First-principles data

r2SCAN+rVV10//rev-vdW-DF2 predicts that the reaction NH3* → NH2* + H* on Mo(110) precovered with 1.7 (Cp) per nm² (1.75 nm² cell) (remark: the same calculation in rev-vdW-DF2 missed its lab check on clean surfaces' barriers; the clean surface's cell may differ in width) has a ΔETS relative to the clean surface (gas-phase reference for both) of 0.21 eV.

rev-vdW-DF2 gives the reaction Ru(EtCp)(dmpd)* + O* → Ru(CH3C(CH)CHC(CH2)CH3)(EtCp)* + OH* on Ru(0001) precovered with 5.0 O per nm² (1.59 nm² cell, dmpd: 2,4-dimethylpentadienyl) (remark: this method missed its lab check on clean surfaces' barriers; the clean surface's cell may differ in width) a ΔETS relative to the clean surface (gas-phase reference for both) of 0.63 eV.